{"formula": "LuTiB2O6", "sg": "R-3", "xc": "PBE", "remark": "doubtful", "density of states within about 0.4 eV of the Fermi level [states/eV per atom]": 0.319, "spin polarisation near the Fermi level [%]": 99.46}
{"formula": "ordered NbS1.5Se0.5", "sg": "P3m1", "case": "V_S^{×} (site 3 of 3), 24-atom cell", "xc": "PBE", "density of states within about 0.4 eV of the Fermi level [states/eV per atom]": 0.573}
{"formula": "Mg3Au", "sg": "P6_3/mmc", "case": "Cu_Au, 1 in 8", "xc": "PBEsol", "density of states within about 0.4 eV of the Fermi level [states/eV per atom]": 0.308}
{"formula": "HfNbW2C3", "sg": "R3m", "case": "Ti_Nb, 1 in 4", "xc": "PBE", "density of states within about 0.4 eV of the Fermi level [states/eV per atom]": 0.304}
{"formula": "TaWS2Se2", "sg": "P3m1", "xc": "r2SCAN+rVV10", "density of states within about 0.4 eV of the Fermi level [states/eV per atom]": 0.336}
{"formula": "NbMoS4", "sg": "P-6m2", "case": "Bi_S (next to 3 Mo), 25% Bi", "xc": "LAK", "density of states within about 0.4 eV of the Fermi level [states/eV per atom]": 0.606}
{"formula": "α-ZrSi", "sg": "Pnma", "case": "Al_Si, under -1.6% of biaxial strain in the (001) plane, 6.25% Al", "xc": "PBE", "density of states within about 0.4 eV of the Fermi level [states/eV per atom]": 0.304}
{"formula": "LuAl3", "sg": "P6_3/mmc", "case": "Zn_Al, 1 in 18", "xc": "r²SCAN", "density of states within about 0.4 eV of the Fermi level [states/eV per atom]": 0.339}
{"formula": "SrSc2HfGe2", "sg": "I4mm", "case": "neutral Sc-on-Sr antisite, 30-atom cell", "xc": "r²SCAN", "remark": "doubtful: the average over energy may be far from the value at the Fermi level itself, and can even change the other way", "density of states within about 0.4 eV of the Fermi level [states/eV per atom]": 0.918}
{"formula": "MoSi2-type Hf2Cu", "case": "O_i^{×}, 27-atom cell", "xc": "PBE", "density of states within about 0.4 eV of the Fermi level [states/eV per atom]": 0.583}
{"formula": "Ta2W3CN4", "sg": "P-6m2", "xc": "PBEsol", "density of states within about 0.4 eV of the Fermi level [states/eV per atom]": 0.391}
{"formula": "HfSn3Se8", "sg": "P2/m", "case": "Te_Se (site 3 of 4), 1 in 16", "xc": "LAK", "density of states within about 0.4 eV of the Fermi level [states/eV per atom]": 0.061}
{"formula": "Ti3WSi8", "sg": "Pm", "xc": "PBE", "density of states within about 0.4 eV of the Fermi level [states/eV per atom]": 0.423}
{"formula": "MoSi5C6", "sg": "Cm", "xc": "AM05", "density of states within about 0.4 eV of the Fermi level [states/eV per atom]": 0.270}
{"formula": "ZrCl3", "sg": "P6_3/mcm", "case": "Hf_Zr, 25% Hf", "xc": "vdW-DF-cx", "density of states within about 0.4 eV of the Fermi level [states/eV per atom]": 0.295}
{"formula": "MoGaAs", "sg": "Fmm2", "case": "Sb_As, under +0.8% of biaxial strain in the (110) plane, 20% Sb", "xc": "r2SCAN+rVV10", "density of states within about 0.4 eV of the Fermi level [states/eV per atom]": 0.217}